Q: What does TPSS give for Nb2Ru3 in I4/mmm (on the lattice of V2Ru3)?
A: The average DOS within approximately ±0.2 eV of the Fermi level is 0.960 states/eV per atom.